Computed values

* Cd3HgS4 [R3m], +3% biaxial strain in the (11-20) plane: mBJ photon energy at which the absorption coefficient reaches 10 μm⁻¹ 3.245 eV, reflectance R at λ = 589 nm 17.05 %, index of refraction n for 589 nm light 2.380, optical constant k at λ = 589 nm 0.228, index of refraction n for 193 nm light 2.645, optical constant k at λ = 193 nm 1.038
* Pb5SnS5Te [P3m1], -1.5% biaxial strain in the (0001) plane: HSE03 (remark: doubtful: the gap is so narrow that the bands may be crossed or inverted) computed smallest direct gap 0.817 eV
* MgCo2AsP [Cm]: PBEsol (remark: doubtful: it relaxed to a cell whose proportions differ from the given one's by over 8%) computed VBM–CBM gap 0.00 eV
* C5FeSe5 [C2/c], +1% biaxial strain in the (100) plane: LDA CBM effective mass 3.37 m_0
* NbV4Ir [F-43m], on the lattice of NbV4Co: r2SCAN DOS within ~0.2 eV of EF 1.222 states/eV per atom
* Mn2Ni4PtPd [Pmmm], +2.25% biaxial strain in the (001) plane: HSE06 atomic volume 13.4 A^3/atom
* NaInS2 [I-42d]: HSE06 computed smallest direct gap 3.078 eV
* rutile vanadium dioxide [P42/mnm], spins up-up-down-down: LDA net magnetization 0.00 Bohr magnetons per atom
* TlNiAlF6 [P312], +2.4% biaxial strain in the (0001) plane: r2SCAN (remark: doubtful: two programs disagree under PBEsol) computed VBM–CBM gap 3.31 eV
* VMnAl2 [P4/mmm], -1.5% biaxial strain in the (001) plane: PBEsol atomic orbital magnetic moment (most magnetic element) 0.021 μ_B, strain energy per atom 1.525 meV/atom, average in-plane stress (tensile positive) -1.806 GPa
* Ca2ZnSb2 [C2/m], -1% biaxial strain in the (010) plane: HSE06 strain energy per atom 1.458 meV/atom, average in-plane stress (tensile positive) -0.853 GPa
* V4TiSSe9 [P3m1]: r2SCAN+rVV10 DOS within ~0.4 eV of EF 0.531 states/eV per atom, spin polarisation of the electronic states near the Fermi level 70.82 %, largest single-site spin moment (m_max) 1.306 μ_B
* RuNiCu [Imm2], +2.4% uniaxial strain along [010]: optB88-vdW atomic volume 12.5 A^3/atom
* Hg3S2Te [Cm]: PBEsol total energy with respect to the Imm2-ordered phase 0.000 meV/atom
* Cd3Zn3Se5Te [P3m1]: HSE06 photon energy at which the absorption coefficient reaches 10 μm⁻¹ 3.330 eV, reflectance R at λ = 589 nm 21.53 %, index of refraction n for 589 nm light 2.724, optical constant k at λ = 589 nm 0.129, index of refraction n for 193 nm light 2.232, optical constant k at λ = 193 nm 1.728
* CoAu3C6N6 [P-31m]: r2SCAN (remark: doubtful: two programs disagree under PBEsol) CBM effective mass 1.58 m_0
* LaCoZn3 [Pm-3m]: LDA computed VBM–CBM gap 0.00 eV
* Nb3AlN2 [P63/mmc], -2% biaxial strain in the (0001) plane: HISS atomic volume 12.7 A^3/atom
* NaLiV2Se3S [C2/m], +3% biaxial strain in the (001) plane, other dimensions held: r2SCAN (remark: doubtful: the gap is so narrow that the bands may be inverted) hole effective mass (harmonic mean over directions) 1.271 m_0
* ScTa3B4 [Pmm2]: MACE-MPA-0 (machine-learned potential) ΔEf -0.72 eV per atom
* Mg4NiPtS8 [C2/m]: PBEsol computed VBM–CBM gap 0.00 eV
* GeSi3 [P-4m2]: HSE06 computed smallest direct gap 1.218 eV
* Y2CN2O2 [P63/mmc]: GW (G0W0@HSE06) computed smallest direct gap 5.862 eV
* AgAlSiSe4 [I-4]: r2SCAN CBM effective mass 0.23 m_0